Sn₆S₂SeTe₃ (C2/m), (010) surface plane, d_slab = 6.4 Å
functional: r²SCAN
E_vac − E_F: 4.27 eV

SrMg₃Ag₂ intermetallic (P6/mmm), neutral hydrogen in an interstitial position (Hᵢ), supercell of 36 atoms
functional: HISS
DOS within ~0.4 eV of E_F: 0.406 states/eV per atom

TaW5As6 (Amm2)
functional: r²SCAN
volume per atom: 16.1 Å3/atom

Co₄PdNi intermetallic (Amm2), (110) surface plane, d_slab = 5.4 Å
functional: GGA-PBEsol
average distance from each atom to its closest neighbor: 2.364 Å
height difference between the highest and lowest nuclei in the film: 4.526 Å
shortest nearest-neighbor distance: 2.293 Å

Ca₂Zn₃In intermetallic (Cm)
functional: r²SCAN+D3(BJ)-ATM
formation energy from the elements: -0.39 eV/atom

ScZrRu₂ intermetallic (Fm3̄m), (110) surface plane, d_slab = 6.8 Å
functional: GGA-PBEsol
DOS within ~0.2 eV of E_F: 1.084 states/eV per atom

VW intermetallic (Fd3̄m), (001) surface plane, d_slab = 12.2 Å
functional: r²SCAN
average distance from each atom to its closest neighbor: 2.621 Å
height difference between the highest and lowest nuclei in the film: 10.68 Å
shortest nearest-neighbor distance: 2.571 Å

Zn3S2Te (Imm2), (010) surface, 11.9 Å film
functional: r²SCAN
ionization potential: 5.30 eV